- ScGe2BiS5 (R3m): rev-vdW-DF2 average DOS within approximately ±0.2 eV of the Fermi level 0.237 states/eV per atom